Simulation summary

Formula; System; Method; Remark; Result
amorphous Al2O3 surface with an OH density of 7.2 nm⁻²; etch step *Al + *OH + HF(g) + HF(g) → *Al-F + HF(g) + H2O(g) (HF turning OH into H2O, with a second HF as the proton's relay), A = 1.11 nm² per surface cell; RPBE//r2SCAN+rVV10; "not checked against measurements; one patch of a glass that a learned potential made; the surface is metastable, as it has a lower form"; "reaction energy (from the separated reactants to the separated products) -0.68 eV; reaction energy (from the separated reactants to the separated products, at the best site found) -0.76 eV; reaction energy (from the separated reactants to the adsorbed products, before desorption) -1.00 eV; desorption energy of both gaseous products 0.32 eV"
bare monoclinic HfO2(001); "surface Hf atom (bonded to 4 O, and to O of the adsorbate; 0.8 Å below the adsorbate-free surface's top heavy atom) beside intact adsorbed acetylacetone (enol), coverage 0.95 per nm²"; PBEsol ΔSCF on r2SCAN+rVV10 geometries; "its lab check passed, but had no case like this; the surface is metastable, as it has a lower form; its calibration, in a metal, may not carry over; at best metastable, as a reacted form is lower; a bond of the surface opens; less sure for a transition metal in a compound"; core-level Hf 4f7/2 binding energy (from the vacuum level of the adsorbate-free surface, calibrated to one measured line) 21.54 eV